H-adatom-decorated Zr_Mo in isolated 1L 2H-MoTe2 was studied in HSE06 hybrid DFT (remark: the same atoms are lower as another defect; not checked against measurements), where its binding energy (positive if they attract) (between neutral defects) equals 1.19 eV.